When P2Sn2TiZr (P4mm) is calculated with PBEsol+DMFT, the largest lasting magnetic moment of any d shell in the paramagnetic regime is 0.104 Bohr magnetons, the max. d-shell μ_inst is 1.600 Bohr magnetons and the mass enhancement m*/m is 1.059.

When CaSi2Zn (R-3m) (lattice fixed to that of CaZnGa2) is calculated with r²SCAN, the ρ_0λ within the basal plane is 9.340 10⁻¹⁶ Ω m² and the bulk resistivity × MFP, c direction is 32.76 10⁻¹⁶ Ω m².

When Cu3Mg2W (P4/mmm) is calculated with MACE-MPA-0 (machine-learned potential), the VRH shear modulus G is 45.54 GPa, the VRH Young's modulus is 120.5 GPa, the single-crystal elastic constant C11 is 196.5 GPa, the single-crystal elastic constant C12 is 62.35 GPa, the single-crystal elastic constant C13 is 98.85 GPa and the single-crystal elastic constant C33 is 121.9 GPa.

When GaInAs2 (R-3m) is calculated with SOGGA, the calculated band gap E_g is 0.0 eV. In experiments on Ga0.5In0.5As (alloy, F-43m), the band gap is 0.72 eV (polycrystal, 300 K, direct, n = 5e16 to 2.5e18 cm-3, photoconductivity).